Calculated properties

At the r²SCAN molecular dynamics level, the recoil ejection of H2O from the surface of initially bare amorphous InGaZnO4, then modified (added HF: 7.7 per nm²) (kick along the outward normal to the group H2O as a whole, which has 1 O-Zn bond to the surface and whose O lies 0.65 Å below the highest atom, 1.16 nm² cell at 0 K) (remark: not checked against measurements; may be off, as the trajectory didn't conserve energy well; a learned potential made the glass; the threshold for a recoil of one of its atoms alone could be quite different) shows a recoil energy threshold of 1.70 eV and a recoil threshold energy normalised by the frozen-atom removal energy of 1.00.

According to r²SCAN+rVV10, the reaction WF6 → WF5* + F* (dissociative adsorption) on bare Co(0001) (0.84 nm² cell) (remark: this method missed its lab check on barriers; a higher saddle may lie on the way; the saddle covers only a later part of the step; the saddle covers only part of the step) has an activation energy for the back reaction of 0.22 eV.